DFT results

At the r²SCAN+rVV10 level, Au2TlSn2 in #139 shows an E_f of 0.0 eV per atom. According to r2SCAN, Ac2CuO4 in #129 has a bulk modulus of 133 GPa. At the r²SCAN+U, quasi-harmonic to first order level, CoSO4 in Cmcm shows an orientation-averaged CLTE at 300 K calculated with r²SCAN+U of 8.4 ppm/K, a mean linear thermal expansion coefficient from 300 to 1000 K calculated with r2SCAN+U of 9.6 ppm/K, a mode-averaged Gruneisen parameter ⟨γ⟩ at T = 300 K calculated with r²SCAN+U of 0.79 and an αK_T at 300 K from r²SCAN+U of 1.90 MPa/K. At the the study of a defect (r²SCAN, against HSE06's band edges) level, N on the O site in LiPtRhO4 in #91 shows a defect formation energy E_f (E_F at midgap, most favorable chemical potentials) of 2.81 eV. At the r2SCAN level, Cs4Rb8Cu12V7SbO32 in R3m shows a theoretical density of 4.22 g/cc, an energy above the lowest-energy combination of other phases of 53 meV atom⁻¹ and an E_coh per atom of 4.67 eV per atom. According to r2SCAN, La5Co21B3 in #8 has a theoretical density of 8.21 g/cc, an energy above the lowest-energy combination of other phases of 126 meV atom⁻¹, an E_coh per atom of 4.75 eV per atom and a D(E_F) of 0.68 per eV per atom. At the r²SCAN+U level, a (112)-oriented surface of Cu2ZrO4 in #88 (remark: may be polar) shows a surface energy γ of 1.6 J/m². According to r2SCAN, a (111)-oriented surface of TaW3B4 in #25 (slab: large) has a ΔE_ads(H2O) at the r²SCAN level of -0.98 eV, a ΔE_ads(NH3) at the r²SCAN level of -1.40 eV and an E_ads(H2O) − E_ads(NH3) (r2SCAN) of 0.41 eV. At the r²SCAN+rVV10 level, a (110)-oriented surface of CdIn2GeP4 in #121 shows a surface energy γ of 0.9 J/m². At the r²SCAN+rVV10 level, Ir3OsSb3Te2S3 in #4 shows a V/N of 20 A^3/atom. According to r2SCAN, a (211)-oriented surface of LiFe3Rh4 in #229 has a surface energy γ of 2.3 J/m². At the r2SCAN level, Mn2Co8Ir10B in #166 shows a largest local moment of 3.67 Bohr magnetons, a spontaneous magnetization of 0.00 T, an abs((N_↑ − N_↓)/(N_↑ + N_↓)) at E_F of 0.00 % and an energy change from FM to the most stable non-FM ordering of -33 meV per magnetic atom.